Computed values

β-tridymite silicon dioxide in No. 194, +2% isotropic strain within the (0001) plane by HSE06@PBE → calculated bandgap energy 7.02 eV; vs experimental value: unstrained SiO2 (hexagonal, P3121): band gap 8.9 eV (direct)
SrAl2HfO6 in No. 155 by rev-vdW-DF2+U → calculated bandgap energy 3.73 eV
Al2PAs in No. 156, under +1.2% shear between [0001] and [1-100] by PBEsol+D3(BJ)-ATM → calculated bandgap energy 1.47 eV
Cd2SeTe in No. 115, -2.4% isotropic strain within the (001) plane by GW (G₀W₀@PBE) → calculated bandgap energy 1.02 eV